trigonal Nb₅WC₂N₄ (space group #156), B(N) center (site 4 of 4), 1-in-16 replacement by r2SCAN+SOC -> energy of substitution 3.61 eV